1. indium gallium zinc oxide in P2/m, #10, N replacing O adjacent to Zn on the Ga site, Ga and Zn ordered in rows, charge +1, spin 1/2, on the O site with 2 Ga and 2 Zn at a mean 1.99 Å, about Cs symmetry, nucleus: In with 5 O at 2.10 to 2.17 Å, 4.1 Å from the atom with the most spin, mean of 2 alike: r²SCAN on HSE06 geometries (remark: this charge is never the stable one; the isotropic part lacks core polarization) isotropic ¹¹⁵In hyperfine coupling a -6.45 MHz, axial ¹¹⁵In hyperfine coupling b (A∥ = a + 2b) 0.68 MHz
2. cubic indium sesquioxide, In-site vacancy, charge +2, spin 3/2, on the In site with 6 O at a mean 2.19 Å, about C2 symmetry, nucleus: In with 6 O at 2.13 to 2.23 Å, 2.18 Å from the atom with the most spin, mean of 2 alike: HSE06 (remark: a lower, rearranged state exists; the state is in doubt; the ground state is unsure; the isotropic part lacks core polarization) isotropic ¹¹⁵In hyperfine coupling a -30.1 MHz, axial ¹¹⁵In hyperfine coupling b (A∥ = a + 2b) -0.67 MHz